LiBaPrTeO6 (F-43m, No. 216) | HSE03 | calculated electronic band gap: 0.00 eV
RuIrCo (Imm2), -1.6% uniaxial strain along [001] | GGA-PBE | calculated electronic band gap: 0.00 eV